aqueous [Pb(C2H2N3)(H2O)4]⁺, square pyramidal, singlet, ligand bound by 1 ring N; ligand, in any protonation state: 1,2,4-triazole by B3LYP-D4/C-PCM with 12 explicit outer waters => Pb–N(ligand ring) bond length (mean) 2.438 Å, mean Pb–O(water) bond distance 2.615 Å, H-bond count with outer waters (solute as donor) 5, no. of H-bonds accepted from outer H₂O 3